First-principles data

With HSEsol, we obtain for L12 uranium trialuminide (+2.25% uniaxial strain along [001]) (remark: not the ground state) a net moment of 0.64 μB per atom.